Task: estimate the r²SCAN result for Ag<sub>4</sub>Au<sub>2</sub>Pd<sub>3</sub> (C2/m, monoclinic).
Answer: interband contribution to ε<sub>2</sub> at 3 eV 9.5 and interband contribution to ε<sub>2</sub> at 5 eV 4.4

Q: What does r²SCAN give for Ge<sub>2</sub>Pd<sub>2</sub>Sr (I4/mmm, tetragonal)?
A: The interband contribution to ε<sub>2</sub> at 0.5 eV is 51, the interband contribution to ε<sub>2</sub> at 0.75 eV is 23, the interband contribution to ε<sub>2</sub> at 1 eV is 15, the interband contribution to ε<sub>2</sub> at 1.25 eV is 12, the interband contribution to ε<sub>2</sub> at 1.5 eV is 10 and the interband contribution to ε<sub>2</sub> at 2 eV is 10.

Task: estimate the r²SCAN result for Dy<sub>5</sub>Ni<sub>2</sub>Sb (I4/mcm, tetragonal).
Answer: interband contribution to ε<sub>2</sub> at 3 eV 11 and interband contribution to ε<sub>2</sub> at 5 eV 7.1

Q: What does r²SCAN give for Mg5RhAu4 (P4/mmm)?
A: The interband contribution to ε<sub>2</sub> at 3 eV is 5.9 and the interband contribution to ε<sub>2</sub> at 5 eV is 2.6.

Q: What does r2SCAN+rVV10 give for As<sub>2</sub>Po<sub>4</sub>Sn (R-3m, rhombohedral)?
A: The interband contribution to ε<sub>2</sub> at 3 eV is 4.8 and the interband contribution to ε<sub>2</sub> at 5 eV is 2.1.

Q: What does r²SCAN give for F<sub>6</sub>Fr<sub>2</sub>HgNa (Fm-3m, cubic)?
A: The interband contribution to ε<sub>2</sub> at 0.5 eV is 0.08, the interband contribution to ε<sub>2</sub> at 0.75 eV is 0.00, the interband contribution to ε<sub>2</sub> at 1 eV is 0.00, the interband contribution to ε<sub>2</sub> at 1.25 eV is 0.28, the interband contribution to ε<sub>2</sub> at 1.5 eV is 0.73 and the interband contribution to ε<sub>2</sub> at 2 eV is 0.70.

Task: estimate the r²SCAN result for CrMnRhSi (F-43m, cubic).
Answer: interband contribution to ε<sub>2</sub> at 0.5 eV 16, interband contribution to ε<sub>2</sub> at 0.75 eV 21, interband contribution to ε<sub>2</sub> at 1 eV 19, interband contribution to ε<sub>2</sub> at 1.25 eV 19, interband contribution to ε<sub>2</sub> at 1.5 eV 22 and interband contribution to ε<sub>2</sub> at 2 eV 16

Task: estimate the r²SCAN result for Y2ScAlO (P4/mmm).
Answer: interband contribution to ε<sub>2</sub> at 3 eV 10 and interband contribution to ε<sub>2</sub> at 5 eV 5.2

Q: What does r²SCAN give for Ag<sub>2</sub>AlLa<sub>8</sub> (C2/m, monoclinic)?
A: The interband contribution to ε<sub>2</sub> at 0.5 eV is 92, the interband contribution to ε<sub>2</sub> at 0.75 eV is 68, the interband contribution to ε<sub>2</sub> at 1 eV is 49, the interband contribution to ε<sub>2</sub> at 1.25 eV is 40, the interband contribution to ε<sub>2</sub> at 1.5 eV is 31 and the interband contribution to ε<sub>2</sub> at 2 eV is 21.

Task: estimate the r²SCAN result for Zr6C3O2 (C2/m).
Answer: interband contribution to ε<sub>2</sub> at 3 eV 8.2 and interband contribution to ε<sub>2</sub> at 5 eV 6.7

Q: What does r²SCAN give for AlGa<sub>4</sub>Zn<sub>3</sub> (R-3m, rhombohedral)?
A: The interband contribution to ε<sub>2</sub> at 0.5 eV is 71, the interband contribution to ε<sub>2</sub> at 0.75 eV is 49, the interband contribution to ε<sub>2</sub> at 1 eV is 40, the interband contribution to ε<sub>2</sub> at 1.25 eV is 43, the interband contribution to ε<sub>2</sub> at 1.5 eV is 32 and the interband contribution to ε<sub>2</sub> at 2 eV is 24.

Task: estimate the r²SCAN result for AgMg<sub>11</sub>Y (C2/m, monoclinic).
Answer: interband contribution to ε<sub>2</sub> at 3 eV 6.6 and interband contribution to ε<sub>2</sub> at 5 eV 1.4

Task: estimate the r2SCAN+rVV10 result for Bi<sub>5</sub>CaLa<sub>4</sub> (Immm, orthorhombic).
Answer: interband contribution to ε<sub>2</sub> at 3 eV 10 and interband contribution to ε<sub>2</sub> at 5 eV 9.8

Q: What does r²SCAN give for Au<sub>4</sub>Ge<sub>3</sub>La<sub>2</sub>Sb (P-4m2, tetragonal)?
A: The interband contribution to ε<sub>2</sub> at 0.5 eV is 60, the interband contribution to ε<sub>2</sub> at 0.75 eV is 42, the interband contribution to ε<sub>2</sub> at 1 eV is 28, the interband contribution to ε<sub>2</sub> at 1.25 eV is 31, the interband contribution to ε<sub>2</sub> at 1.5 eV is 25 and the interband contribution to ε<sub>2</sub> at 2 eV is 22.

Task: estimate the r²SCAN result for Ni<sub>2</sub>Si<sub>3</sub>Ti<sub>3</sub> (Cmcm, orthorhombic).
Answer: interband contribution to ε<sub>2</sub> at 0.5 eV 42, interband contribution to ε<sub>2</sub> at 0.75 eV 46, interband contribution to ε<sub>2</sub> at 1 eV 31, interband contribution to ε<sub>2</sub> at 1.25 eV 27, interband contribution to ε<sub>2</sub> at 1.5 eV 22 and interband contribution to ε<sub>2</sub> at 2 eV 19

Task: estimate the r2SCAN+rVV10 result for BaCuAs (P63/mmc).
Answer: interband contribution to ε<sub>2</sub> at 3 eV 8.7 and interband contribution to ε<sub>2</sub> at 5 eV 6.6

Q: What does r²SCAN give for P<sub>2</sub>Sc<sub>3</sub>Se (P6<sub>3</sub>/mmc, hexagonal)?
A: The interband contribution to ε<sub>2</sub> at 0.5 eV is 0.07, the interband contribution to ε<sub>2</sub> at 0.75 eV is 6.7, the interband contribution to ε<sub>2</sub> at 1 eV is 24, the interband contribution to ε<sub>2</sub> at 1.25 eV is 12, the interband contribution to ε<sub>2</sub> at 1.5 eV is 8.0 and the interband contribution to ε<sub>2</sub> at 2 eV is 7.1.

Q: What does r²SCAN give for AuBaGe (P6<sub>3</sub>/mmc, hexagonal)?
A: The interband contribution to ε<sub>2</sub> at 3 eV is 2.9 and the interband contribution to ε<sub>2</sub> at 5 eV is 6.4.

Q: What does r²SCAN give for Ge<sub>3</sub>Ir<sub>4</sub>La<sub>2</sub>Ta (P-4m2, tetragonal)?
A: The interband contribution to ε<sub>2</sub> at 0.5 eV is 52, the interband contribution to ε<sub>2</sub> at 0.75 eV is 33, the interband contribution to ε<sub>2</sub> at 1 eV is 28, the interband contribution to ε<sub>2</sub> at 1.25 eV is 20, the interband contribution to ε<sub>2</sub> at 1.5 eV is 18 and the interband contribution to ε<sub>2</sub> at 2 eV is 14.

Task: estimate the r²SCAN result for CaZn3Al2 (Cmcm).
Answer: interband contribution to ε<sub>2</sub> at 0.5 eV 34, interband contribution to ε<sub>2</sub> at 0.75 eV 38, interband contribution to ε<sub>2</sub> at 1 eV 36, interband contribution to ε<sub>2</sub> at 1.25 eV 39, interband contribution to ε<sub>2</sub> at 1.5 eV 48 and interband contribution to ε<sub>2</sub> at 2 eV 42

Q: What does r2SCAN+rVV10 give for Ba2MnS4 (I4/mmm)?
A: The interband contribution to ε<sub>2</sub> at 3 eV is 4.2 and the interband contribution to ε<sub>2</sub> at 5 eV is 4.7.

Q: What does r²SCAN give for GaGe<sub>3</sub>La<sub>2</sub>Pd<sub>4</sub> (P-4m2, tetragonal)?
A: The interband contribution to ε<sub>2</sub> at 0.5 eV is 87, the interband contribution to ε<sub>2</sub> at 0.75 eV is 49, the interband contribution to ε<sub>2</sub> at 1 eV is 27, the interband contribution to ε<sub>2</sub> at 1.25 eV is 19, the interband contribution to ε<sub>2</sub> at 1.5 eV is 16 and the interband contribution to ε<sub>2</sub> at 2 eV is 12.

Q: What does r²SCAN give for Ba<sub>2</sub>Ni<sub>3</sub>Si<sub>5</sub> (Ibam, orthorhombic)?
A: The interband contribution to ε<sub>2</sub> at 0.5 eV is 25, the interband contribution to ε<sub>2</sub> at 0.75 eV is 17, the interband contribution to ε<sub>2</sub> at 1 eV is 20, the interband contribution to ε<sub>2</sub> at 1.25 eV is 21, the interband contribution to ε<sub>2</sub> at 1.5 eV is 19 and the interband contribution to ε<sub>2</sub> at 2 eV is 14.

Task: estimate the r²SCAN result for Al<sub>2</sub>SrZn<sub>2</sub> (I4/mmm, tetragonal).
Answer: interband contribution to ε<sub>2</sub> at 0.5 eV 23, interband contribution to ε<sub>2</sub> at 0.75 eV 19, interband contribution to ε<sub>2</sub> at 1 eV 16, interband contribution to ε<sub>2</sub> at 1.25 eV 15, interband contribution to ε<sub>2</sub> at 1.5 eV 17 and interband contribution to ε<sub>2</sub> at 2 eV 22